Computed values

## C on Si's site near the interface of nitrided SiO2 on 4H-SiC(11-20), 2.3 Å into the 4H-SiC from interface 2, at a site bonded to 3 C + 1 N
HISS results
remark: one site in one model; the same calculation in HSE06 missed its lab check
0/-1 trap level above the valence band edge of 4H-SiC: 3.57 eV